We ran HSE06 hybrid DFT on neutral fluorine at an interstitial site (F_i) in CsGeO6I (P312) (cell size N_atoms = 27) and found that its calculated widest gap near the Fermi level is 3.415 eV, its calculated gap between filled and empty levels is 0.849 eV, its net spin moment of the cell is 1 μB and its largest spin moment on one atom is 0.814 μB.
When a neutral oxygen vacancy (V_O) (next to 2 Mg and 2 Zr) in Mg2ZrO4 (C2/m) (cell size N_atoms = 42) is calculated with GGA-PBEsol, the calculated widest gap near the Fermi level is 2.182 eV and the calculated gap between filled and empty levels is 1.352 eV.
When phosphorus on the oxygen site (P_O) (site 10 of 10) in BaTa6O16 (Amm2) (doped with 6.25% phosphorus) is calculated with OFR2, the calculated widest gap near the Fermi level is 0.926 eV and the calculated gap between filled and empty levels is 0.926 eV.
When bismuth on the antimony site (Bi_Sb) in Sr2ScSbO6 (C2/m) (1 of 4 replaced) is calculated with HISS+SOC, the calculated widest gap near the Fermi level is 5.399 eV and the calculated gap between filled and empty levels is 5.399 eV.
We ran HSE06 hybrid DFT on B6P5As (Cm) and found that its calculated widest gap near the Fermi level is 1.901 eV and its calculated gap between filled and empty levels is 1.901 eV.
We ran HISS on a neutral tellurium vacancy (V_Te) (site 3 of 5) in a sheet of hafnium pentatelluride (cell size N_atoms = 30) and found that its calculated widest gap near the Fermi level is 1.141 eV and its calculated gap between filled and empty levels is 1.141 eV.
When tantalum on the zinc site (Ta_Zn) in zinc-blende ZnTe (1 of 16 replaced) is calculated with rMS-RPBEl (remark: doubtful: the moment doesn't fit the electron count, so bands are partly filled on this k-mesh), the calculated widest gap near the Fermi level is 0.821 eV and the calculated gap between filled and empty levels is 0.000 eV. When undoped ZnTe (F-43m) is measured, the band gap is 2.26 eV (298 K).
We ran B3LYP on Cu2Al2STe3 (C2) and found that its calculated widest gap near the Fermi level is 2.490 eV and its calculated gap between filled and empty levels is 2.490 eV.